[rev-vdW-DF2] CrRh4 (I4/m), -0.5% uniaxial strain along [100]: total magnetic moment per atom = 0.31 Bohr magnetons per atom
[BLYP] NaMgBN2 (I-4m2): ε_s = 6.5